Calculated properties

| Crystal | Symmetry | Case | Method | Energy relative to the unstrained cell [meV/atom] | Mean in-plane stress, positive in tension [GPa] |
|---|---|---|---|---|---|
| Co1 Ni3 Si8 | C2/m | +2% biaxial strain in (100), no Poisson relaxation | GFN1-xTB (tight binding) | 8.239 | 4.241 |